{"formula": "monoclinic Ni2FeTe4", "sg": "#12", "xc": "DFT-r2SCAN", "remark": "the magnetic order is undecided", "magnetic moment per atom [μB/atom]": 0.2}
{"formula": "TaSi4N7", "sg": "F-43m", "xc": "DFT-HSE06", "magnetic moment per atom [μB/atom]": 0.0}
{"formula": "Ga3BO6", "sg": "Pnma", "xc": "r²SCANh", "magnetic moment per atom [μB/atom]": 0.0}
{"formula": "orthorhombic lead tetraborate", "sg": "#31", "xc": "DFT-r2SCAN", "magnetic moment per atom [μB/atom]": 0.0}
{"formula": "triclinic Hg10TcSiSe4S8", "sg": "#1", "xc": "r²SCAN+rVV10", "magnetic moment per atom [μB/atom]": 0.0}
{"formula": "monoclinic LaNb2O6", "sg": "#12", "xc": "DFT-r2SCAN", "magnetic moment per atom [μB/atom]": 0.0}
{"formula": "ZnTaAsO6", "sg": "P312", "xc": "DFT-r2SCAN", "magnetic moment per atom [μB/atom]": 0.0}
{"formula": "rhombohedral Si3Te4", "sg": "#166", "xc": "r²SCAN+rVV10", "magnetic moment per atom [μB/atom]": 0.0}
{"formula": "tetragonal ordered In0.5Al0.5Sb", "sg": "#122", "xc": "r²SCAN+rVV10", "magnetic moment per atom [μB/atom]": 0.0}
{"formula": "monoclinic BiPtTe", "sg": "#11", "xc": "r²SCAN+D4", "magnetic moment per atom [μB/atom]": 0.0}
{"formula": "triclinic K3IrO5", "sg": "#1", "xc": "DFT-r2SCAN", "magnetic moment per atom [μB/atom]": 0.0}
{"formula": "rhombohedral Y2GeSe", "sg": "#166", "xc": "DFT-HSE06", "magnetic moment per atom [μB/atom]": 0.0}
{"formula": "monoclinic Mo2Te3", "sg": "#11", "xc": "rev-vdW-DF2", "magnetic moment per atom [μB/atom]": 0.0}
{"formula": "Rb3Ga5As14", "sg": "P23", "xc": "r²SCAN+rVV10", "magnetic moment per atom [μB/atom]": 0.0}
{"formula": "monoclinic ScHfO3F", "sg": "#14", "xc": "DFT-r2SCAN", "magnetic moment per atom [μB/atom]": 0.0}
{"formula": "B3AsO6", "sg": "C2", "xc": "r²SCAN+rVV10", "magnetic moment per atom [μB/atom]": 0.0}
{"formula": "orthorhombic BaAlTaO5", "sg": "#64", "xc": "DFT-r2SCAN", "magnetic moment per atom [μB/atom]": 0.0}
{"formula": "tetragonal Hf4ZrN4", "sg": "#87", "xc": "DFT-r2SCAN", "magnetic moment per atom [μB/atom]": 0.0}
{"formula": "trigonal GeSb6Te2", "sg": "#164", "xc": "r²SCAN+D4", "magnetic moment per atom [μB/atom]": 0.0}
{"formula": "Th7Ge2Si11", "sg": "Pm", "xc": "DFT-r2SCAN", "magnetic moment per atom [μB/atom]": 0.0}
{"formula": "CaAl2As2", "sg": "P63/mmc", "xc": "HSEsol", "magnetic moment per atom [μB/atom]": 0.0}
{"formula": "gamma-copper(I) bromide", "sg": "#216", "xc": "DFT-r2SCAN", "magnetic moment per atom [μB/atom]": 0.0}
{"formula": "hexagonal CsTaW8Se6S12", "sg": "#194", "xc": "r²SCAN+rVV10", "magnetic moment per atom [μB/atom]": 0.0}
{"formula": "rhombohedral Na2Sr4Zn5Si5", "sg": "#160", "xc": "r²SCAN+rVV10", "magnetic moment per atom [μB/atom]": 0.0}
{"formula": "trigonal FrAc2SbTe2", "sg": "#164", "xc": "r²SCAN+D4", "magnetic moment per atom [μB/atom]": 0.0}
{"formula": "orthorhombic Na2PtSe2", "sg": "#36", "xc": "r²SCAN+rVV10", "magnetic moment per atom [μB/atom]": 0.0}
{"formula": "orthorhombic LiCa2Ge3", "sg": "#58", "xc": "DFT-PBEsol", "magnetic moment per atom [μB/atom]": 0.0}
{"formula": "Ti2TcFe", "sg": "P4/mmm", "xc": "DFT-r2SCAN", "magnetic moment per atom [μB/atom]": 0.2}
{"formula": "monoclinic lithium stannate", "sg": "#15", "xc": "DFT-r2SCAN", "magnetic moment per atom [μB/atom]": 0.0}
{"formula": "rhombohedral LuAg3Sb2S6", "sg": "#148", "xc": "r²SCAN+rVV10", "magnetic moment per atom [μB/atom]": 0.0}
{"formula": "Ba6Bi3O2", "sg": "I4/mmm", "xc": "r²SCAN+rVV10", "magnetic moment per atom [μB/atom]": 0.0}
{"formula": "rhombohedral Hf23N24", "sg": "#166", "xc": "r²SCAN+rVV10", "magnetic moment per atom [μB/atom]": 0.0}